First-principles data

ScZr8, (10-10) film, about 7 Å thick ({11-20} on the underlying hexagonal axes), with Ti for the outermost Zr / mBEEF / total magnetic moment per atom: 1.17 μ_B/atom
Ce₄Cu₄O₄TeS₃ in I4mm / DFT (PBEsol) / total magnetic moment per atom: 0.25 μ_B/atom
strontium titanium ruthenium oxide Sr₄TiRuO₈ in Cmmm / DFT-LDA / total magnetic moment per atom: 0.14 μ_B/atom
CrMnAl₂ intermetallic, thin (110)-oriented layer, about 10 Å thick, with Ga for the outermost Al / WC (remark: doubtful) / total magnetic moment per atom: 0.00 μ_B/atom
K2VBr6 in C2/m, (110) surface, 11.7 Å film / r2SCAN+SOC / total magnetic moment per atom: 0.11 μ_B/atom
Cu2MoCl6 in R3, sheet, 2 layers / r2SCAN meta-GGA / total magnetic moment per atom: 0.22 μ_B/atom
TiMnCoGe in F-43m, (110) surface, 6.1 Å film / DFT (PBEsol) / total magnetic moment per atom: 0.47 μ_B/atom
MoFe₂Al intermetallic in Fm-3m, (110) facet, 4.1 Å film / r2SCAN meta-GGA (remark: not the ground state; doubtful) / total magnetic moment per atom: 0.75 μ_B/atom